Computed values

When Pt8Ge in I4/mmm, no. 139 is calculated with r2SCAN, the reflectivity at 450 nm is 64 %, the reflectivity at 550 nm is 65 %, the reflectivity at 633 nm is 66 % and the reflectivity at 650 nm is 67 %.